With DFT (LDA), we obtain for LiBaAs (P-6m2, hexagonal) a theoretical minimum direct band gap of 0.439 eV.
Calculations on GeSi3C4 (Cm, monoclinic) with DFT (r2SCAN) yield an electron effective mass m* of 0.35 m_e.